Heusler UNi2In by DFT-LDA → cell volume per atom 15.8 Å3/atom
Pb4CdS2Se3 (R3m, #160) by DFT-LDA → calculated minimum direct band gap 0.408 eV